DFT results

HSE06 gives hexagonal KHf2O3F3 (P-6, No. 174) a calculated minimum direct band gap of 5.58 eV. HSE06 gives monoclinic CsKPt3Se4 (C2/c, No. 15) a calculated minimum direct band gap of 2.25 eV.